First-principles data

Formula & Theory & Remark & Result \\
\hline
Ca$_3$Nb on a-SiO$_2$ & r2SCAN & a learned potential made the glass & effective work function 3.024 eV; work function of the parted electrode 2.708 eV \\
cubic CdS(110) on HgCdTe$_2$(100) [zincblende (110)] & r2SCAN+rVV10 with HSE06 band edges & - & valence offset (film less substrate) -1.01 eV; conduction offset (film less substrate) 0.67 eV \\
Re(0001) coating on Ti-terminated 211 MAX-type Ti$_2$AlC(0001) & r2SCAN+rVV10 & - & spacing 2.38 Å \\
crystalline Ta on amorphous Al2O3 with 7 O/nm² between them & r2SCAN with HSE06 band edges & a learned potential made the glass; doubtful & hole barrier 4.325 eV \\
film of YAg on diamond(110) & r2SCAN & - & interface energy 3.04 J/m² \\
film of ScSb on 3C-SiC(110) & r2SCAN with HSE06 band edges & this method failed its lab check & electron barrier 0.61 eV; hole barrier 1.61 eV \\
SrZr$_x$Ti$_{1-x}$O$_3$ (x = 0.75)/PbZrO$_3$ heterojunction (substrate: PbZrO$_3$(001)) & a dielectric-dependent hybrid with spin–orbit coupling & - & hole barrier from the first layer into the second -0.970 eV; calculated first layer's gap 4.610 eV; calculated second layer's gap 3.495 eV \\
film of YS on AlN(0001) & r2SCAN & - & interface energy 0.73 J/m² \\